compound  system  method  remark  result
bare Ru(0001)  band of the rock of CH3 bonded to N (mixed with the antisymmetric N-C stretch of CH3 bonded to N; the 2nd highest in wavenumber of 3 such; 6 modes per cell) at the reacting site after the step Ti(NMe2)4 → Ti(NMe2)3* + NMe2*, 1.0 nm² cell  GGA-PBEsol  not checked against measurements; the product may have lower forms  infrared intensity (per cell, field normal to the surface) 2.2 km/mol
Si(111)–OH at 100% coverage of the Si atop sites  band of the symmetric C-H stretch of CH3 bonded to Si (3 modes per cell) at the reacting site after the step O-H* + SiMe3(NMe2) → O-SiMe3* + HNMe2, 1.2 nm² surface cell  GGA-PBEsol  not checked against measurements; an idealized termination; the product may have lower forms  infrared intensity (per cell, field normal to the surface) 10 km/mol
α-cristobalite SiO2(101) with a single-silanol density of 4.9 nm⁻²  band of the rock of CH2 bonded to C and N (mixed with the rock of CH3 bonded to C; the highest in wavenumber of 3 such; 2 modes per cell) at the reacting site after the step O-H* + Hf(NEt2)4 → O-Hf(NEt2)3* + HNEt2, 1.6 nm² surface cell  GGA-PBEsol  not checked against measurements; the product may have lower forms; rough, from few k-points  infrared intensity (per cell, summed over both in-plane directions) 45 km/mol
hydroxylated monoclinic HfO2(-111), with 2.3 terminal OH and 2.3 bridging OH per nm²  band of the umbrella of CH3 bonded to Al (one mode per cell) at the reacting site after the step O-H* + AlMe3 → O-AlMe2* + CH4, 1.3 nm² cell  r²SCAN+rVV10  not checked against measurements; the product may have lower forms  infrared intensity (per cell, field normal to the surface) 17 km/mol
β-Si3N4(0001) functionalized with NH2 at 6.0/nm² and NH at 6.0/nm²  band of the N-H stretch of weakly hydrogen-bonded NH bonded to Ru and Si (one mode per cell) at the reacting site after the step N-H* + Ru(EtCp)(dmpd) → N-Ru(EtCp)* + Hdmpd (dmpd = 2,4-dimethylpentadienyl), 1.5 nm² surface cell  r²SCAN+rVV10  not checked against measurements; the product may have lower forms  infrared intensity (per cell, field normal to the surface) 2.8 km/mol
uncovered (111) face of iridium  band of the Ir-C stretch of CH3 bonded to Ir (one mode per cell) at the reacting site after the step GaMe3 → GaMe2* + Me*, 1.0 nm² surface cell  rev-vdW-DF2  not checked against measurements; the product may have lower forms  infrared intensity (per cell, field normal to the surface) 0.0 km/mol
hydroxylated α-Al2O3(0001) surface with 15.3 bridging OH groups per nm²  band of the rock of CH3 bonded to Si (mixed with the bend of OH bonded to two Al; the highest in wavenumber of 3 such; 3 modes per cell) at the reacting site before the step O-SiMe3* + TiCl4 → O-TiCl3* + SiMe3Cl (earlier: SiMe3(NMe2) binds at O-H and loses NMe2 as HNMe2), 1.4 nm² surface cell  GGA-PBEsol  not checked against measurements; rough, from few k-points  infrared intensity (per cell, summed over both in-plane directions) 230 km/mol
uncovered (110) face of molybdenum  band of the Mo-O stretch of O bonded to C and Mo (one mode per cell) at the reacting site after the step W(CO)6 → W(CO)5* + CO*, 1.1 nm² surface cell  GGA-PBEsol  not checked against measurements; the product may have lower forms  infrared intensity (per cell, field normal to the surface) 0.7 km/mol
amorphous InGaZnO4 with 6.9 OH per nm²  band of the Si-H stretch of SiH2 bonded to two O (the higher in wavenumber of 2 such; one mode per cell) at the reacting site after the step O-H* + O-SiH2(NEt2)* → (O)2SiH2* + HNEt2 (earlier: SiH2(NEt2)2 binds at O-H and loses NEt2 as HNEt2), 1.2 nm² cell  r²SCAN+rVV10  not checked against measurements; one small patch, and a learned potential made the glass; the product may have lower forms  infrared intensity (per cell, field normal to the surface) 110 km/mol
GaN(10-10) with all Ga on-top sites singly occupied by NH2 and all N on-top sites by H  band of the antisymmetric Hf-Cl stretch of Cl bonded to Hf (mixed with the skeletal bend at Ga bonded to four N; one mode per cell) at the reacting site after the step N-H* + HfCl4 → N-HfCl3* + HCl, 1.0 nm² surface cell  rev-vdW-DF2  not checked against measurements; the product may have lower forms; less sure, as it couples to atoms that were held  infrared intensity (per cell, field normal to the surface) 0.1 km/mol